CoMo₂B₂ (P4/mbm, No. 127) / r2SCAN / E_f: -0.38 eV atom⁻¹
U₁₄Gd₂O₃₁ (Fmm2, No. 42) / r2SCAN+U / E_f: -3.69 eV atom⁻¹
Al₂InPt₂ (P6₃/mmc, No. 194) / r2SCAN / E_f: -0.84 eV atom⁻¹
CaCuScC₃N₆ (P6₃, No. 173) / r2SCANh / E_f: -0.65 eV atom⁻¹
CuSrRbC₄ (Pmm2, No. 25) / HSE06 / E_f: 0.25 eV atom⁻¹
Cs2CdSe2 (Ibam) / r2SCAN+rVV10 / E_f: -1.23 eV atom⁻¹
Fe₂CsOCl₅ (C2/m, No. 12) / r2SCAN+U+rVV10 / E_f: -1.44 eV atom⁻¹
SnPbLi₅ (R3m, No. 160) / r2SCAN / E_f: -0.41 eV atom⁻¹
PbCu2Sc2O5 (C2/m) / r2SCAN+rVV10 / E_f: -2.29 eV atom⁻¹
OsLu (Fm3̄m, No. 225), spin polarisation off / r2SCAN / E_f: 0.78 eV atom⁻¹
Cu2MnF6 (P21/c) / r2SCAN / E_f: -2.19 eV atom⁻¹
ReNF (P21/c) / r2SCAN / E_f: -0.97 eV atom⁻¹
Mn₇CuO₁₂ (Imm2, No. 44) / r2SCAN / E_f: -1.88 eV atom⁻¹
ZnNi₂ZrSb₂ (R3m, No. 160) / r2SCAN / E_f: -0.51 eV atom⁻¹
CrAcAsF (P4/nmm, No. 129) / r2SCAN / E_f: -2.15 eV atom⁻¹
La2AgIn (Fm-3m) / PBE / E_f: -0.38 eV atom⁻¹